Crystal; Symmetry; Case; Theory; Remark; Result; experiment
Mg4 Zn3; #148; neutral Zn vacancy defect (v_Zn), in the zinc-rich limit, using a cell of 28 atoms; PET-OMAD-S (machine-learned potential); -; E_form 0.45 eV; -
Cu15 Ni1; #187; neutral O in an interstitial position (O_i), supercell of 48 atoms; hybrid DFT (HSE06); -; electronic density of states near the Fermi level (within about 0.4 eV) 0.238 states/eV per atom; -
In1 Pr2 Pt2; #127; -; PET-OMat-S (machine-learned potential); -; mean atomic volume 24.5 Å^3/atom; -
Na2MnGeO4; Pc; Cu substituting for Mn, 1 in 4; DFT (r2SCAN); -; "total spin moment per cell 15.95 μ_B; maximum atom-resolved spin moment 4.169 μ_B"; -
C1 Ge6 Si3; #8; -; DFT (r2SCAN); -; "lattice parameter a 6.628 angstrom; b-axis lattice constant 3.826 angstrom; unit-cell edge length c 15.78 angstrom"; -
(001)-oriented C4 Nb1 Ta4 surface; #87; thickness t = 8.9 Å; r2SCAN+SOC; -; E_surf 1.94 J m⁻²; -
(010)-oriented Cr1 Ir1 Ni1 surface; #11; thickness t = 4.2 Å; vdW-DF-cx; doubtful: it includes the strain energy of another functional's geometry; E_surf 3.08 J m⁻²; -
(0001)-oriented Au2 Cu3 surface; #166; thickness t = 14.3 Å; r2SCAN+rVV10; -; electronic density of states near the Fermi level (within about 0.2 eV) 0.303 states/eV per atom; -
(11-20)-oriented Au1 In4 Sb1 surface; #166; thickness t = 9.2 Å; hybrid DFT (HSE06); -; calculated VBM–CBM gap 0.00 eV; -
InAl3P4; R3m; neutral P vacancy (site 1 of 4), 32-atom cell; mTASK; -; "calculated widest band gap in the vicinity of the Fermi level 1.043 eV; calculated electronic gap between occupied and empty levels 0.000 eV"; -
(110)-oriented aluminum arsenide surface; -; thickness t = 6.0 Å; SCAN; -; ionisation energy 5.59 eV; AlAs (F-43m): ionisation energy = 6 eV
Cl1 I1 O4 Rb2; #12; -; MACE-MPA-0 (machine-learned potential); -; "transverse acoustic velocity v_T in polycrystalline form 1.563 km/s; Θ_D (elastic) 183.0 K"; -
Pt1 Se4 Te1; #12; P incorporated on the Se sublattice (P_Se) (2-fold site), substituted fraction x = 1/24; HSE06+D3(BJ); doubtful: it includes the strain energy of another functional's geometry; substitution energy E_sub 0.37 eV; -
rock salt tin monotelluride; -; N incorporated on the Te sublattice (N_Te), substituted fraction x = 1/16; DFT (r2SCAN); -; substitution energy E_sub 2.16 eV; -
Bi2 Cl1 I1 Se2; #156; Te incorporated on the I sublattice (Te_I), substituted fraction x = 1/4; r2SCAN+D3(BJ); -; "total spin moment per cell 1 μ_B; maximum atom-resolved spin moment 0.321 μ_B"; -
Al1 Nb1 Ru2; #225; -; BLYP; -; electronic density of states near the Fermi level (within about 0.4 eV) 0.138 states/eV per atom; -
(010)-oriented Ag2 Ge1 K2 Se4 surface; #70; thickness t = 10.2 Å; DFT (LDA); -; calculated direct band gap 1.440 eV; -
Pd2PtGe2; Cmc21; -; DFT (PBEsol); -; formation energy per atom -0.46 eV per atom; -
Co8 N1; #225; P incorporated on the N sublattice (P_N), substituted fraction x = 1/4; DFT (r2SCAN); -; "electronic density of states near the Fermi level (within about 0.4 eV) 0.874 states/eV per atom; degree of spin polarisation around E_F -67.45 %; total spin moment per cell 54.17 μ_B; maximum atom-resolved spin moment 2.105 μ_B"; -
S1 Sb1 Ti2; #160; neutral Sb interstitial (Sb_i), supercell of 52 atoms; OFR2; -; electronic density of states near the Fermi level (within about 0.4 eV) 0.747 states/eV per atom; -
(100)-oriented rubidium silver bismuth chloride surface; #87; thickness t = 11.0 Å; DFT (LDA); doubtful: it includes the strain energy of another functional's geometry; E_surf 0.30 J m⁻²; -
willemite-II Si3N4; I-43d; neutral Si vacancy, 28-atom cell; DFT (r2SCAN); -; total spin moment per cell 4 μ_B; -
Cu3 Ni1 Pt1; #44; -; DFT (PBEsol); without LO-TO splitting; highest optical phonon frequency at Γ 256 cm-1; -
(110)-oriented As1 Ba2 surface; #225; thickness t = 10.9 Å; r2SCAN+SOC; doubtful: it includes the strain energy of another functional's geometry; E_surf 0.47 J m⁻²; -